Ti4Co9Be5 (space group P-3m1)
functional: r2SCAN
density: 6.79 g/cm^3
formation energy with respect to competing phases: 22 meV per atom
cohesive energy per atom: 4.77 eV atom⁻¹
N(EF): 0.29 per eV per atom